Formula  Symmetry  Functional  E_form [eV per atom]
NiMn₂VO₆  R3  r2SCAN+rVV10  -2.10
ZrCo₃B₂  P6/mmm  r²SCAN  -0.47
NiMoO₄(OH)  P-1  r2SCAN+U  -1.38
ThMn₂H₆  Imm2  r²SCAN  -0.26
Sc₂Zr₃N₆  C2/m  r²SCAN  -1.87
CuV₂O₆  P-1  r²SCAN  -2.12
YbMgSi  Pnma  PBE  -0.46
FeO2  Fddd  r2SCAN+U  -1.13